Calculated properties

Compound	Space group	Case	Method	Remark	Prefactor A of the repulsive energy per unit length A/w² between steps a distance w apart [meV Å]
iridium	Fm-3m	ledge along [001] on the (110)-oriented surface, 1 ML high, unreconstructed	r²SCAN+rVV10 on rescaled PBEsol geometries	not checked against measurements; not converged with the slab's thickness or the k-mesh; not resolved from the numerical error	400